| Compound | System | Theory | Remark | ¹⁷O quadrupolar coupling constant C_Q [MHz] | Electric-field-gradient (EFG) asymmetry η |
|---|---|---|---|---|---|
| amorphous phase of InGaZnO4 (3 K/ps quench) | O atom (bonded to 2 In and 1 Ga; 3.75 Å from the defect) at interstitial H (charge +1; as a hydroxyl; nearest metals Zn at 2.4 Å, Zn at 2.4 Å, In at 2.5 Å, Ga at 2.6 Å and Ga at 2.9 Å) | r2SCAN | such values missed their lab check; a learned potential made the glass; includes a lasting rearrangement of the glass; the sign means little, as η is near 1 | -3.66 | 0.90 |